1. melt-quenched amorphous InGaZnO4 (quench rate 270 K/ps), O atom (bonded to 1 In, 2 Ga and 1 Zn at 1.88 to 2.28 Å), sample 4, generated by quenching, no defect introduced: LAK on r²SCAN geometries (remark: such values missed their lab check; a learned potential made the glass) ¹⁷O quadrupole coupling C_Q (eQV_zz/h) 4.65 MHz